HBr* on Al-terminated D0₂₃ (tI16) ZrAl$_3$(110) by detailed balance with unit sticking on optB88-vdW//rev-vdW-DF2 (remark: the same calculation in rev-vdW-DF2 missed its lab check on binding energies) => log10 of the desorption rate constant in s⁻¹ at 200 °C 11.0, log10 of the desorption rate constant in s⁻¹ at 300 °C 11.5, log10 of the desorption rate constant in s⁻¹ at 400 °C 11.9